Calculated properties

Calculations on Ga4AsPSb2 (space group I-4) (uniaxial strain ε = +1.5% along [100]) with HSE06 yield a mean atomic volume of 25.2 Å³/atom.

Calculations on AgHg2GaSe4 (space group I-42m) with LDA yield a mean atomic volume of 26.2 Å³/atom.

With LDA, we obtain for Ta4Pt (space group R-3m) a mean atomic volume of 16.6 Å³/atom.

With r2SCAN, we obtain for La2Ag3AuSi4 (space group C222) (under 4.5 GPa) a mean atomic volume of 18.9 Å³/atom.

With optPBE-vdW, we obtain for K4Li4TeSe3 (space group Pm) a mean atomic volume of 25.8 Å³/atom.

Calculations on BaPt3Cu2 (space group P6/mmm) with OFR2 yield a mean atomic volume of 17.7 Å³/atom.

With HSE06, we obtain for HfTiTa2Ge2 (space group I4mm) a mean atomic volume of 17.7 Å³/atom.

Calculations on CuVN2 (space group R-3m) with r2SCAN yield a mean atomic volume of 9.1 Å³/atom.

Calculations on Ag2SbAlSe4 (space group I-4) with HSE06 yield a mean atomic volume of 28.0 Å³/atom.

With PET-OMat-S (machine-learned potential), we obtain for CaYTeSe (space group R3m) a mean atomic volume of 27.7 Å³/atom.

Calculations on SrLuO4 (space group Cm) with MACE-MPA-0 (machine-learned potential) yield a mean atomic volume of 14.7 Å³/atom.

With r2SCAN+SOC, we obtain for TaTi3Si4 (space group Pm) a mean atomic volume of 14.8 Å³/atom.

With PET-OMAD-S (machine-learned potential), we obtain for Al5PAs4 (space group I-4) a mean atomic volume of 22.4 Å³/atom.

With optB88-vdW, we obtain for CrIr5 (space group P-62m) a mean atomic volume of 14.2 Å³/atom.

With HSE06, we obtain for SnZrCl6 (space group R-3) a mean atomic volume of 29.3 Å³/atom.

With HSE06, we obtain for Si5C (space group Imm2) (under 3 GPa) a mean atomic volume of 15.9 Å³/atom.